We ran r²SCAN on ZrTi4N2 (space group R-3m) and found that its states at the Fermi level is 0.93 per eV per atom. When CuNi2Ba (space group #166) is calculated with r²SCAN, the states at the Fermi level is 0.63 per eV per atom. We ran r²SCAN on InPd (space group #12) and found that its states at the Fermi level is 0.34 per eV per atom. We ran r²SCAN on Dy3Se4 (space group I-43d) and found that its states at the Fermi level is 0.66 per eV per atom.